First-principles data

crystal  case  method  remark  core-level Al 2p binding energy (from the Fermi level, calibrated to one measured line) [eV]
non-crystalline Al2O3 confined between the (001) faces of two TiN electrodes  Al atom (bonded to 3 O at 1.75 to 1.82 Å and 1 N at 1.89 Å; 2.1 Å into the amorphous Al2O3 from the electrode's outer plane) in a stack  r²SCAN ΔSCF  atoms' shifts narrowly missed their lab check; one small model of the interface; the stack has a lower, rebuilt form; the oxide's binding energies are probably too high  75.08
TiN(001)/a-HfO2/TiN(001) stack with 5.2 extra O atoms per nm²  added Al atom (bonded to 3 O at 1.74 to 1.90 Å, 1 N at 2.25 Å and 1 Ti at 3.22 Å; 0.7 Å outside the electrode's outer plane) at Al on N's site (0.7 Å outside the electrode's outer plane) in a stack  PBEsol ΔSCF on r²SCAN geometries  atoms' shifts narrowly missed their lab check; one small model of the interface; the stack has a lower, rebuilt form; includes a wider rearrangement of the stack; atoms move off their sites; the oxide's binding energies are probably too high  73.93
monoclinic HfO2(001) sandwiched between Ti3AlC(001) electrodes  Al atom (bonded to 8 Ti at 2.69 to 2.86 Å and 1 Hf at 3.00 Å; in the electrode's outer plane) in a stack  LAK ΔSCF on r²SCAN geometries  atoms' shifts narrowly missed their lab check; one small model of the interface; the stack's own moments are left out  71.55
amorphous Al2O3 sandwiched between W(110) electrodes with 6.2 additional O atoms/nm²  Al atom (bonded to 4 O at 1.75 to 1.78 Å; 3.0 Å into the amorphous Al2O3 from the electrode's outer plane) in a stack  PBEsol ΔSCF on r²SCAN geometries  atoms' shifts narrowly missed their lab check; one small model of the interface; the stack has a lower, rebuilt form; the oxide's binding energies are probably too high  75.43